We ran r2SCAN meta-GGA on Os at the Hf position in monoclinic hafnium dioxide (P2<sub>1</sub>/c, #14) (q = -2) (remark: such values missed their lab check, which had only other elements; the frozen core may make Hf's shifts 10 to 20% too large) and found that its initial-state Hf 4f binding-energy shift from the perfect crystal (one atom 3.9 Å from the defect's centre, the lower in value of 2 sorts there) is -0.63 eV and its initial-state Hf 4f binding-energy shift from the perfect crystal (one atom 3.9 Å from the defect's centre, the higher in value of 2 sorts there) is -0.51 eV.